{"formula": "BaLaNO", "sg": "No. 160", "case": "+1% biaxial strain in the (10-10) plane", "xc": "mBJ", "computed direct band gap [eV]": 2.052}
{"formula": "AlBAs2", "sg": "R3m", "case": "at 5 GPa", "xc": "DFT (LDA)", "computed direct band gap [eV]": 0.679}